Simulation summary

compound, space group, system, theory, remark, result
amorphous Ga2O3, -, "Ga atom (bonded to 5 O at 1.87 to 2.09 Å) (the lower in coupling of 2 such), defect-free, quenched sample 6", r2SCAN with semicore states, such values missed their lab check; a learned potential made the glass, quadrupole coupling C_Q of ⁷¹Ga -29.4 MHz
Cu (copper), #225, "Zn_Cu-H_i pair, 108-site supercell, 3.10 Å apart, sharing 3 host neighbours, H beside 6 Cu", PBEsol on rescaled r2SCAN geometries, not checked against measurements, binding energy (positive if they attract) 0.006 eV
"tetragonal (P42/nmc) ZrO2 with Ce on 12.5% of the cation sites, with the dopants filling adjacent cation planes in turn, normal to the polar phase's a axis", -, "stress-free, Zr28Ce4O64 cell", DFT-HSE06, not checked against measurements, mean optical permittivity 4.86
cubic indium sesquioxide, -, "carbon at the oxygen position complexed with titanium at the indium position, in its lowest form at each charge", DD-r2SCAN, not checked against measurements, transition level above valence band (+2/+1) 2.90 eV; pressure coefficient of the transition level's height above the valence band (+2/+1) -18 meV/GPa; pressure coefficient of the transition level's depth below the conduction band (+2/+1) 54 meV/GPa
"(Zn, Hf) co-doped layered hexagonal AlN with 8.33% Zn and 8.33% Hf on the cation sites, layers held flat", -, "clamped to the wurtzite phase's (0001) plane at -3% biaxial strain, one quasi-random Al40Zn4Hf4N48 cell", DFT (LDA), not checked against measurements, energy relative to the wurtzite film 571.8 meV per formula unit
InAs (indium(III) arsenide), #216, "in shear on (111) along [1-10], other stresses relaxed", RPBE, -, true shear stress (at 1.4% shear strain) 0.28 GPa; true shear stress (at 3.5% shear strain) 0.69 GPa; true shear stress (at 7% shear strain) 1.35 GPa; true shear stress (at 10.5% shear strain) 1.96 GPa; true shear stress (at 14% shear strain) 2.50 GPa; true shear stress (at 17.5% shear strain) 2.96 GPa
the aqueous cleavage of the Si-O bond of Si(C2H5)(CH3)2-OSiH3 (a cluster model of a silylated oxide or low-k film) by acid hydrolysis with H3O⁺, -, "3 further explicit waters, etchant at 1 mol/L, direct path with no adduct", LC-ωPBE-D3(BJ)/SMD//B3LYP-D4, "this method missed its lab check; probably too high, as the hydronium must stay beside the bond", "Gibbs energy barrier at 25 °C (largest rise from the reactants or any minimum reached first) 101.5 kJ/mol; log10 of the Eyring rate per bond in s⁻¹ (25 °C, 1 mol/L of etchant) -5.0"
am-Al2O3 with a surface F concentration of 7.2 at./nm², -, "O atom (bonded to Ru, and to Al of the surface) of intact adsorbed RuO4, coverage 0.90 per nm²", PBEsol ΔSCF on r2SCAN+rVV10 geometries, "not checked against measurements; one small patch, and a learned potential made the glass; the surface is metastable, as it has a lower form; less sure, as electrons probably drifted into a level that the hole pulls down", core-level O 1s binding-energy shift (relative to O bonded to Ru in gaseous RuO4) -0.35 eV
hydroxylated wurtzite ZnO(0001) surface with 5.6 OH per nm² in bridge sites, -, "Sn atom (in C7H19N2Sn; bonded to 2 N and C, and to 2 O of the surface) of the adsorbed product of the step O-H* + Sn(iPr)(NMe2)3 → O-Sn(iPr)(NMe2)2* + HNMe2, coverage 0.92 per nm²", HSE06 ΔSCF on r2SCAN+rVV10 geometries, "its lab check passed, but had no case like this; the slab has an unscreened polarization field; the slab's own field lowers the top's lines by roughly 0.2 eV against the substrate's; its calibration, in a metal, may not carry over; the product may have lower forms", "core-level Sn 3d5/2 binding energy (from the vacuum level of the adsorbate-free surface, calibrated to one measured line) 489.55 eV"
Cl dopant at the O site of amorphous In-Zn-O with cation ratio In:Zn = 1:2, -, mean over sites, HISS, "a learned potential made the glass; not checked against measurements; the sites that gave a value needn't be typical; some of the neutral vacancies are shallow in r2SCAN, and may ionise in a larger cell", "Fermi level, counted upwards from the conduction band minimum, at which the ion takes two electrons and parts into a neutral O vacancy and a distant ion (charge +1) 0.23 eV"
amorphous In-Ga oxide (In:Ga = 1:1), -, "O atom (neighbours In at 2.09 Å (which has 6 O), In at 2.18 Å (5 O), In at 2.23 Å (6 O); 3.17 Å from the defect) at an O vacancy holding one H (charge -1; as H on metal; the missing O was bonded to 2 In and 1 Ga; nearest metals Ga at 1.9 Å, In at 2.3 Å, In at 2.5 Å, In at 3.6 Å and Ga at 3.7 Å)", HSE06 on r2SCAN geometries, "such values missed their lab check; a learned potential made the glass; it may ionize in a larger cell; metals trap two of the electrons, and in HSE06 such forms are almost never as stable as charge +1", quadrupole coupling C_Q of ¹⁷O 4.40 MHz; field-gradient asymmetry η 0.77
hydroxylated (001) surface of monoclinic HfO2 with 7.6 bridging OH groups per nm², -, "band of the O-H stretch of hydrogen-bonded OH bonded to two Hf (the higher in wavenumber of 2 such; one mode per cell) at the reacting site after the step O-H* + (O)2HfCl2* → (O)3HfCl* + HCl (earlier: HfCl4 binds at O-H and loses Cl as HCl, then the grafted group loses Cl as HCl to another O-H; one surface proton had also moved), 1.1 nm² cell", rev-vdW-DF2, the product may have lower forms, mean length of the stretching bonds 0.992 Å
wurtzite AlN, P63mc, "Pt on Al's site, charge +2, spin 1/2, about Cs symmetry, nucleus: N with 3 Al at 1.90 to 1.95 Å and 1 Pt at 1.97 Å, 1.97 Å from the atom with the most spin, mean of 2 alike", PBEsol on HSE06 geometries, -, isotropic ¹⁴N hyperfine coupling a 8.65 MHz; axial ¹⁴N hyperfine coupling b (A∥ = a + 2b) 9.05 MHz; quadrupole coupling eQVzz/h of ¹⁴N 3.04 MHz; net spin on the atom (in its Voronoi cell) 0.174 electrons
gaseous SeMe(NEt2), -, name: (diethylamido)(methyl)selenium, binary-encounter-Bethe (BEB) theory on G0W0 levels//ωB97X-D3(BJ), not checked against measurements, "electron-impact ionization rate coefficient (Maxwellian electrons, kT = 2 eV) 9e-16 m³/s; electron-impact ionization rate coefficient (Maxwellian electrons, kT = 3 eV) 6e-15 m³/s; electron-impact ionization rate coefficient (Maxwellian electrons, kT = 5 eV) 3.4e-14 m³/s; electron-impact ionization rate coefficient (Maxwellian electrons, kT = 10 eV) 1.7e-13 m³/s"
Mo (molybdenum), #229, Sc in solid solution, RPBE on r2SCAN geometries, the same calculation in r2SCAN missed its lab check on differences between solutes, "equilibrium activation energy of diffusion by vacancies, from its most stable site 3.95 eV"
In-Zn-O in the amorphous phase (In:Zn at. ratio 1:3), -, "Zn atom (bonded to 4 O; 3.25 Å from the defect) at an O vacancy holding two H (charge 0; as two H on metals; the missing O was bonded to 1 In and 3 Zn; nearest metals In at 2.0 Å, Zn at 2.1 Å, Zn at 2.1 Å, Zn at 2.3 Å and In at 3.3 Å)", DFT-r2SCAN, not checked against measurements; a learned potential made the glass; with the core hole its sign may differ, initial-state Zn 1s binding-energy shift (relative to its element's mean in the defect-free film) -0.10 eV; initial-state Zn 1s binding-energy shift (relative to the same atom without the defect) 0.13 eV
Sc in place of one Si atom 2.8 Å below the Si/Ti-terminated C54-TiSi2(131) surface, -, axes a < b < c, rev-vdW-DF2, this method missed its lab check on pure metals, "substitution energy (Sc taken from solid Sc, Si returned to solid Si) 0.88 eV; segregation energy (from the like site 4.6 Å deep, negative if this site is favored) -0.08 eV"
RuSi (ruthenium monosilicide), #221, "Pd in solid solution, rich limits set by the pure elements or spontaneous vacancies, ignoring other compounds", RPBE on r2SCAN geometries, not checked against measurements, "equilibrium activation energy of diffusion as an interstitial, from its most stable site (Ru-rich) 6.63 eV; equilibrium activation energy of diffusion as an interstitial, from its most stable site (Si-rich) 7.10 eV"
H3PO4-assisted hydrolysis of the Si-O bond of Si(OH)F2-OH in aqueous solution, -, "3 further explicit waters, etchant at 1 mol/L, associative path", ωB97M-V/C-PCM//B3LYP-D4, this method missed its lab check; the change with temperature is unreliable, "log10 of the Eyring rate per bond in s⁻¹ (80 °C, 1 mol/L of etchant) 4.1; log10 of the Eyring rate per bond in s⁻¹ (160 °C, 1 mol/L of etchant) 3.8"
ordered Hf0.5Zr0.5O2, #7, "carbon at the oxygen position, polar orthorhombic phase, Hf and Zr in alternate (001) planes, charge +3, at a 4-fold site of O, C1 symmetry, local vibrational mode: the highest of 2", DFT-r2SCAN, -, share of the mode's kinetic energy (on the defect's C) 0.60; share of the mode's kinetic energy (on an O 1.39 Å from the defect's C) 0.22; share of the mode's kinetic energy (on an O 1.40 Å from the defect's C) 0.17
pristine Pd(111), -, "O atom (bonded to H and C) of intact adsorbed acetic acid, coverage 0.95 per nm²", r2SCAN+rVV10, -, bond length O-H 1.00 Å; bond length O-C 1.31 Å; height above the adsorbate-free surface's top heavy atom 2.9 Å
NbN (niobium mononitride), #225, "under a constant hydrostatic pressure of 4 GPa, in tension along [100], other stresses relaxed, stress and strain counted from the hydrostatic state", DFT-r2SCAN, "in r2SCAN the structure is unstable, or nearly so, even before it's strained", strain enthalpy (at 1% tensile strain) 2.2 meV/atom; strain enthalpy (at 2.5% tensile strain) 12.5 meV/atom; strain enthalpy (at 5% tensile strain) 44.0 meV/atom; strain enthalpy (at 7.5% tensile strain) 87.1 meV/atom; strain enthalpy (at 10% tensile strain) 136.4 meV/atom; strain enthalpy (at 12.5% tensile strain) 188.8 meV/atom
hexagonal La2O3, P-3m1, Ca on La's site, r2SCAN with HSE06 band edges, a further charge may be stable; this method missed its lab check, highest stable charge 1 e; lowest stable charge -1 e
diffusion of the pair of substitutional W and a vacancy on Si sites along the (211) twin boundary in C11b MoSi2, -, -, RPBE, "not checked against measurements; may be too low, as the bulk's cell is small", segregation energy from the same defect in bulk MoSi2 (negative if bound) -2.36 eV
LaAlO3 with an amorphous structure, -, "reaction La-O + H2 → La-H + H-O of one molecule with one La-O bond, at one 2.5 Å bond picked as typical, with the attacked La bonded to 8 O, and the leaving O to 1 Al and 3 La at angles of 92°, 98° and 104° to the bond", rev-vdW-DF2 on r2SCAN+rVV10 geometries, the same calculation in r2SCAN+rVV10 missed its lab check on reaction energies; a learned potential made the glass; other bonds change too; the search is unsure in glasses with a metal; includes a lasting rearrangement of the glass, "reaction energy (from the free gas and the empty glass, negative if favourable) 1.60 eV"
GaN (gallium(III) nitride), #186, "F_N at an (a+c)-type threading mixed dislocation, Burgers vector 1/3⟨11-23⟩, line along [0001], glide plane (1-100), lowest core structure found, one defect per 10.4 Å of line", DFT-r2SCAN, -, "distance from F to its nearest atom (in the bulk, charge +2) 2.21 Å; Löwdin charge of F (in the bulk, charge +2) -0.41 e"
hydroxylated (101) face of α-cristobalite SiO2 with 4.9 OH nm⁻² present as single silanols, -, "band of the Si-O stretch of OH bonded to Si (mixed with the motion of the slab's own bonds; bend of OH bonded to Si; the higher in wavenumber of 2 such; 4 modes per cell) at the reacting site after the step Zn-O-H* + HfCl4 → Zn-O-HfCl3* + HCl (earlier: ZnMe2 binds at O-H and loses Me as CH4, then H2O replaces the grafted group's Me with OH, releasing CH4), 1.6 nm² cell", DFT-PBEsol, the product may have lower forms, mean length of the stretching bonds 1.634 Å
gas-phase reaction Ru(CO)4 → Ru(CO)3 + CO, -, -, a collision-limit estimate on PBE0-D3(BJ), not checked against measurements, log10 of an upper bound on the high-pressure rate constant in s⁻¹ (200 °C) -1.6; log10 of an upper bound on the high-pressure rate constant in s⁻¹ (300 °C) 1.9
amorphous 1:3:2 indium-gallium-zinc oxide, -, "O atom (bonded to 2 Ga and 1 Zn at 1.83 to 1.99 Å), defect-free, quenched sample 8", r2SCAN with semicore states, such values missed their lab check; a learned potential made the glass, quadrupole coupling C_Q of ¹⁷O 5.12 MHz
In vacancy close to the interface between HfO2 and the In-terminated InAs(001) surface, -, "3.5 Å into the InAs from interface 2, the lower cation-terminated (001) face of InAs against HfO2, at a site bonded to 4 As", HISS, one site in one model; one charge is only metastable; the defect moves or rebonds away from this site; not converged with the cell's size; the same calculation in HSE06 missed its lab check, transition level above valence band of InAs (+1/-1) 0.77 eV
the reaction Rh(acac)(cod)* → Rh(cyclo[CCH2CH2CHCHCH2CH2CH])(acac)* + H* on Rh(211) precovered with 5.6 Al per nm², -, "1.78 nm² cell, acac: acetylacetonate, cod: 1,5-cyclooctadiene", harmonic transition-state theory on r2SCAN+rVV10//rev-vdW-DF2, "the same calculation in rev-vdW-DF2 missed its lab check on clean surfaces' barriers; the slab's lower magnetic state isn't used; may be too fast, as any rise to the separated fragments isn't counted", log10 of the reaction probability per collision from the gas (300 °C) 0.0
"ZrO2(-111) (monoclinic, clean surface)", -, "Si atom (bonded to 4 O, and to O of the surface) of intact adsorbed Si(OEt)4, coverage 0.75 per nm²", PBEsol ΔSCF on r2SCAN+rVV10 geometries, "its lab check passed, but had no case like this", "core-level Si 2p3/2 binding energy (from the vacuum level of the adsorbate-free surface, calibrated to one measured line) 107.79 eV"